Computed values

When borophosphosilicate glass with three B and two P to 14 Si is calculated with r2SCAN on r2SCAN+rVV10 cells (remark: the glass is a bond-switching model), the static dielectric constant is 3.95 and the electronic dielectric constant is 2.19.
When organosilicate glass (SiCOH) with one methyl group to each Si is calculated with r2SCAN on r2SCAN+rVV10 cells (remark: the glass is a bond-switching model), the static dielectric constant is 3.07 and the electronic dielectric constant is 2.14.
We ran r2SCAN on r2SCAN+rVV10 cells on amorphous As2Se3 (remark: a learned potential made the glass) and found that its static dielectric constant is 10.57 and its electronic dielectric constant is 7.47.
We ran r2SCAN on r2SCAN+rVV10 cells on amorphous-phase SiO₂ (remark: a learned potential made the glass) and found that its static dielectric constant is 3.82 and its electronic dielectric constant is 2.14.
We ran r2SCAN on r2SCAN+rVV10 cells on hydrogenated amorphous silicon carbide (SiC:H) with 42% H (remark: the glass is a bond-switching model) and found that its static dielectric constant is 5.76 and its electronic dielectric constant is 4.25.
We ran r2SCAN on r2SCAN+rVV10 cells on hydrogenated amorphous silicon, with 10% H (remark: a learned potential made the glass) and found that its static dielectric constant is 11.52 and its electronic dielectric constant is 11.04.